Calculated properties

Calculations on the initial uptake of RuO4 after the inhibitor butylamine (100 Pa; a layer with a one-molecule gap in each cell wherever it stays) on TiN(100) (bare) vs. a-Si3N4 (NH2: 4.3 nm⁻², NH: 4.3 nm⁻²) (precursor at 10 Pa) with transition-state theory on r²SCAN+rVV10 (no better than guessing on published processes) (remark: this method missed its lab check on sticking probabilities; first steps on ideal surfaces, not a film's selectivity; one patch of a glass that a learned potential made; the limits are for a further step that takes 1 s or no time; the slab has a lower form; this approach missed its lab check on selectivity; uptake on Si3N4 is rough; uptake on TiN(100) is rough) yield a lower limit of log10 of the uptake rate on TiN(100) over that on Si3N4 at 150 °C of 7.5, a lower limit of log10 of the uptake rate on TiN(100) over that on Si3N4 at 350 °C of 6.4, an upper limit of lg(R_TiN(100)/R_Si3N4) at T = 150 °C of 10.4 and an upper limit of lg(R_TiN(100)/R_Si3N4) at T = 350 °C of 8.4.